DFT results

BEEF-vdW on rescaled rev-vdW-DF2 geometries gives subsurface hydrogen occupying an interstitial position in Si-terminated tetragonal MoSi2(112) (H in its lowest-energy position at depths up to 2.15 Å, 1.2 atoms nm⁻²) (remark: the same calculation in rev-vdW-DF2 missed its lab check on pure metals) an incorporation energy of H with μ_H = ½ E(H2) (gas-phase molecule, negative if exothermic) of 0.89 eV and an E_rel with respect to H_ads of 1.38 eV.
BEEF-vdW on rescaled rev-vdW-DF2 geometries gives interstitial nitrogen just below the Al/Sc-terminated (111) surface of Al3Sc (N in its lowest-energy position at depths up to 2.15 Å, 1.1 atoms nm⁻²) (remark: the same calculation in rev-vdW-DF2 missed its lab check on pure metals) a ΔE_abs for NH3(g) → N(abs) + 3/2 H2(g) (negative if exothermic) of -0.21 eV and an E_rel with respect to N_ads of 0.11 eV.
rev-vdW-DF2 gives subsurface N_i in Al(111) (2.0 nitrogen atoms per nm², in the most stable of the sites lying 2.15 to 4.3 Å under the surface) (remark: this method missed its lab check on pure metals) a ΔE_abs for NH3(g) → N(abs) + 3/2 H2(g) (negative if exothermic) of -0.25 eV and an E_rel with respect to N_ads of 0.22 eV.
RPBE on rescaled rev-vdW-DF2 geometries predicts that boron interstitial in the subsurface region of C54-TiSi2(111) (Si-terminated) (axes a < b < c, 1.5 B atoms/nm², most stable site up to 2.15 Å deep) (remark: the same calculation in rev-vdW-DF2 missed its lab check on pure metals; the clean surface is partly reconstructed) has a ΔE_abs for BH3(g) → B(abs) + 3/2 H2(g) (negative if exothermic) of -0.30 eV and an E_rel with respect to B_ads of 0.19 eV.
r²SCAN+rVV10 on rescaled rev-vdW-DF2 geometries predicts that subsurface interstitial B under the Ni/Si-terminated NiSi(111) surface (axes b < a < c, 1.3 B atoms/nm², most stable site 2.15 to 4.3 Å deep) (remark: the same calculation in rev-vdW-DF2 missed its lab check on pure metals) has a ΔE_abs for BH3(g) → B(abs) + 3/2 H2(g) (negative if exothermic) of 0.71 eV and an E_rel with respect to B_ads of 1.81 eV.
rev-vdW-DF2 predicts that subsurface interstitial H under the Ru/Si-terminated CsCl-type RuSi(110) surface (H in its lowest-energy position at depths up to 2.15 Å, 1.4 atoms nm⁻²) (remark: this method missed its lab check on pure metals) has an incorporation energy of H with μ_H = ½ E(H2) (gas-phase molecule, negative if exothermic) of 0.86 eV and an E_rel with respect to H_ads of 1.10 eV.
rev-vdW-DF2 gives interstitial oxygen just below the Al/Ir-terminated (110) surface of IrAl (2.0 oxygen atoms per nm², in the most stable of the sites lying 2.15 to 4.3 Å under the surface) (remark: this method missed its lab check on pure metals; a whole plane shifted sideways, so it may depend on the slab's size) an energy of absorption of oxygen with respect to gaseous H2O minus H2 (negative when exothermic) of 3.18 eV and an E_rel with respect to O_ads of 3.59 eV.
BEEF-vdW on rescaled rev-vdW-DF2 geometries predicts that subsurface interstitial H under the Rh(111) surface (1.8 H atoms/nm², most stable site 2.15 to 4.3 Å deep) (remark: the same calculation in rev-vdW-DF2 missed its lab check on pure metals) has an incorporation energy of H with μ_H = ½ E(H2) (gas-phase molecule, negative if exothermic) of 0.48 eV and an E_rel with respect to H_ads of 0.80 eV.
RPBE on rescaled rev-vdW-DF2 geometries gives subsurface H_i in Pd(100) (H in its lowest-energy position at depths up to 2.15 Å, 1.6 atoms nm⁻²) (remark: the same calculation in rev-vdW-DF2 missed its lab check on pure metals) an incorporation energy of H with μ_H = ½ E(H2) (gas-phase molecule, negative if exothermic) of -0.03 eV and an E_rel with respect to H_ads of 0.28 eV.
BEEF-vdW on rescaled rev-vdW-DF2 geometries predicts that subsurface interstitial Cl under the Al/Rh-terminated RhAl(110) surface (1.3 Cl atoms/nm², most stable site 2.15 to 4.3 Å deep) (remark: the same calculation in rev-vdW-DF2 missed its lab check on pure metals) has an absorption energy E_abs of Cl referenced to HCl(g) − 1/2 H2(g) (negative when exothermic) of 7.13 eV and an E_rel with respect to Cl_ads of 8.20 eV.
RPBE on rescaled rev-vdW-DF2 geometries gives F at a subsurface interstitial site of Si-terminated NiSi2(111) (F in its lowest-energy position at depths up to 2.58 Å, 2.0 atoms nm⁻²) (remark: the same calculation in rev-vdW-DF2 missed its lab check on pure metals) an absorption energy E_abs of F referenced to HF(g) − 1/2 H2(g) (negative when exothermic) of 2.51 eV and an E_rel with respect to F_ads of 3.84 eV.
r²SCAN+rVV10 on rescaled rev-vdW-DF2 geometries predicts that subsurface interstitial O under the Ta(110) surface (1.6 O atoms/nm², most stable site up to 2.15 Å deep) (remark: the same calculation in rev-vdW-DF2 missed its lab check on pure metals) has an energy of absorption of oxygen with respect to gaseous H2O minus H2 (negative when exothermic) of -1.18 eV and an E_rel with respect to O_ads of 1.80 eV.
RPBE on rescaled rev-vdW-DF2 geometries gives subsurface H_i in Cu(110) (H in its lowest-energy position at depths up to 2.15 Å, 1.8 atoms nm⁻²) (remark: the same calculation in rev-vdW-DF2 missed its lab check on pure metals) an incorporation energy of H with μ_H = ½ E(H2) (gas-phase molecule, negative if exothermic) of 0.54 eV and an E_rel with respect to H_ads of 0.49 eV.
rev-vdW-DF2 predicts that H absorbed interstitially below the stepped Ru(10-15) surface (1.0 hydrogen atoms per nm², in the most stable of the sites lying 2.15 to 4.3 Å under the surface) (remark: this method missed its lab check on pure metals) has an incorporation energy of H with μ_H = ½ E(H2) (gas-phase molecule, negative if exothermic) of 0.36 eV and an E_rel with respect to H_ads of 1.01 eV.
r²SCAN+rVV10 on rescaled rev-vdW-DF2 geometries predicts that subsurface S_i in Mo(110) (1.8 sulfur atoms per nm², in the most stable of the sites lying 2.15 to 4.3 Å under the surface) (remark: the same calculation in rev-vdW-DF2 missed its lab check on pure metals; metastable, as a structure with a displaced host atom lies over 1 eV lower) has an energy of absorption of sulfur with respect to gaseous H2S minus H2 (negative when exothermic) of 4.32 eV and an E_rel with respect to S_ads of 7.56 eV.
r²SCAN+rVV10 on rescaled rev-vdW-DF2 geometries gives subsurface F_i in Pt(111) (F in its lowest-energy position at depths up to 2.15 Å, 2.1 atoms nm⁻²) (remark: the same calculation in rev-vdW-DF2 missed its lab check on pure metals; metastable, as a structure with a displaced host atom lies lower) an absorption energy E_abs of F referenced to HF(g) − 1/2 H2(g) (negative when exothermic) of 4.61 eV and an E_rel with respect to F_ads of 3.97 eV.
BEEF-vdW on rescaled rev-vdW-DF2 geometries gives subsurface N_i in W(110) (1.8 nitrogen atoms per nm², in the most stable of the sites lying 2.15 to 4.3 Å under the surface) (remark: the same calculation in rev-vdW-DF2 missed its lab check on pure metals) a ΔE_abs for NH3(g) → N(abs) + 3/2 H2(g) (negative if exothermic) of 2.31 eV and an E_rel with respect to N_ads of 3.32 eV.
r²SCAN+rVV10 on rescaled rev-vdW-DF2 geometries predicts that subsurface interstitial Cl under the Al-terminated Al3Ta(110) surface (1.4 Cl atoms/nm², most stable site 2.15 to 5 Å deep) (remark: the same calculation in rev-vdW-DF2 missed its lab check on pure metals; metastable, as a structure with a displaced host atom lies over 1 eV lower) has an absorption energy E_abs of Cl referenced to HCl(g) − 1/2 H2(g) (negative when exothermic) of 5.85 eV and an E_rel with respect to Cl_ads of 7.47 eV.
r²SCAN+rVV10 on rescaled rev-vdW-DF2 geometries gives S at a subsurface interstitial site of Si-terminated CoSi2(111) (S in its lowest-energy position at depths up to 2.58 Å, 2.0 atoms nm⁻²) (remark: the same calculation in rev-vdW-DF2 missed its lab check on pure metals; the thin clean slab is slightly more stable with its upper planes slid; metastable, as a structure with a displaced host atom lies over 1 eV lower) an energy of absorption of sulfur with respect to gaseous H2S minus H2 (negative when exothermic) of 3.73 eV and an E_rel with respect to S_ads of 4.86 eV.
r²SCAN+rVV10 on rescaled rev-vdW-DF2 geometries predicts that interstitial oxygen just below the Al/Ni-terminated (110) surface of NiAl (O in its lowest-energy position at depths up to 2.15 Å, 1.4 atoms nm⁻²) (remark: the same calculation in rev-vdW-DF2 missed its lab check on pure metals) has an energy of absorption of oxygen with respect to gaseous H2O minus H2 (negative when exothermic) of 1.54 eV and an E_rel with respect to O_ads of 2.40 eV.
BEEF-vdW on rescaled rev-vdW-DF2 geometries predicts that subsurface S_i in Ir(111) (S in its lowest-energy position at depths up to 2.15 Å, 1.7 atoms nm⁻²) (remark: the same calculation in rev-vdW-DF2 missed its lab check on pure metals; metastable, as a structure with a displaced host atom lies lower) has an energy of absorption of sulfur with respect to gaseous H2S minus H2 (negative when exothermic) of 1.92 eV and an E_rel with respect to S_ads of 4.04 eV.
r²SCAN+rVV10 on rescaled rev-vdW-DF2 geometries predicts that subsurface interstitial F under the Si-terminated tetragonal WSi2(112) surface (1.2 F atoms/nm², most stable site up to 2.15 Å deep) (remark: the same calculation in rev-vdW-DF2 missed its lab check on pure metals) has an absorption energy E_abs of F referenced to HF(g) − 1/2 H2(g) (negative when exothermic) of 2.36 eV and an E_rel with respect to F_ads of 4.37 eV.
rev-vdW-DF2 gives subsurface C_i in Nb(110) (C in its lowest-energy position at depths up to 2.15 Å, 1.6 atoms nm⁻²) (remark: this method missed its lab check on pure metals) a C absorption energy relative to CH4(g) − 2 H2(g) (negative if exothermic) of 0.24 eV and an E_rel with respect to C_ads of -0.09 eV.
BEEF-vdW on rescaled rev-vdW-DF2 geometries predicts that subsurface interstitial Cl under the Al-terminated RuAl(100) surface (1.4 Cl atoms/nm², most stable site 2.15 to 4.3 Å deep) (remark: the same calculation in rev-vdW-DF2 missed its lab check on pure metals) has an absorption energy E_abs of Cl referenced to HCl(g) − 1/2 H2(g) (negative when exothermic) of 5.77 eV and an E_rel with respect to Cl_ads of 7.76 eV.
BEEF-vdW on rescaled rev-vdW-DF2 geometries gives subsurface interstitial F under the Al-terminated γ-TiAl(110) surface (indices of the four-atom cell, 1.5 F atoms/nm², most stable site up to 2.15 Å deep) (remark: the same calculation in rev-vdW-DF2 missed its lab check on pure metals) an absorption energy E_abs of F referenced to HF(g) − 1/2 H2(g) (negative when exothermic) of 0.81 eV and an E_rel with respect to F_ads of 2.37 eV.
BEEF-vdW on rescaled rev-vdW-DF2 geometries gives subsurface interstitial H under the ferromagnetic Co(0001) surface (2.1 H atoms/nm², most stable site up to 2.15 Å deep) (remark: the same calculation in rev-vdW-DF2 missed its lab check on pure metals) an incorporation energy of H with μ_H = ½ E(H2) (gas-phase molecule, negative if exothermic) of 0.47 eV and an E_rel with respect to H_ads of 0.81 eV.
BEEF-vdW on rescaled rev-vdW-DF2 geometries gives H at a subsurface interstitial site of Si-terminated PtSi(011) (axes b < a < c, 1.3 H atoms/nm², most stable site up to 2.37 Å deep) (remark: the same calculation in rev-vdW-DF2 missed its lab check on pure metals; a host atom moved far off its site) an incorporation energy of H with μ_H = ½ E(H2) (gas-phase molecule, negative if exothermic) of 1.06 eV.
rev-vdW-DF2 predicts that subsurface interstitial H under the ferromagnetic Ni(111) surface (H in its lowest-energy position at depths up to 2.15 Å, 2.1 atoms nm⁻²) (remark: this method missed its lab check on pure metals) has an incorporation energy of H with μ_H = ½ E(H2) (gas-phase molecule, negative if exothermic) of 0.15 eV and an E_rel with respect to H_ads of 0.68 eV.
BEEF-vdW on rescaled rev-vdW-DF2 geometries gives subsurface interstitial O under the Si-terminated NbSi2(10-12) surface (1.0 O atoms/nm², most stable site 2.15 to 4.3 Å deep) (remark: the same calculation in rev-vdW-DF2 missed its lab check on pure metals) an energy of absorption of oxygen with respect to gaseous H2O minus H2 (negative when exothermic) of 1.53 eV and an E_rel with respect to O_ads of 2.93 eV.
rev-vdW-DF2 gives O at a subsurface interstitial site of Si-terminated IrSi(011) (axes b < a < c, 1.3 O atoms/nm², most stable site 2.15 to 4.3 Å deep) (remark: this method missed its lab check on pure metals; a whole plane shifted sideways, so it may depend on the slab's size) an energy of absorption of oxygen with respect to gaseous H2O minus H2 (negative when exothermic) of 2.14 eV and an E_rel with respect to O_ads of 2.09 eV.
rev-vdW-DF2 gives subsurface interstitial S under the Al-terminated θ-CuAl2(001) surface (1.4 S atoms/nm², most stable site 2.15 to 5 Å deep) (remark: this method missed its lab check on pure metals) an energy of absorption of sulfur with respect to gaseous H2S minus H2 (negative when exothermic) of 0.73 eV and an E_rel with respect to S_ads of 3.00 eV.
rev-vdW-DF2 predicts that F at a subsurface interstitial site of Si-terminated TaSi2(10-12) (1.0 fluorine atoms per nm², in the most stable of the sites lying 2.15 to 4.3 Å under the surface) (remark: this method missed its lab check on pure metals; a host atom moved far off its site) has an absorption energy E_abs of F referenced to HF(g) − 1/2 H2(g) (negative when exothermic) of 2.44 eV and an E_rel with respect to F_ads of 3.64 eV.